HSE06 predicts that Mg₃SbAs₅ [Cc, No. 9] (remark: doubtful: it includes the strain energy of another functional's geometry) has an energy of mixing from MgSb2 and MgAs2 in the Cmce structure of 15.89 meV/atom.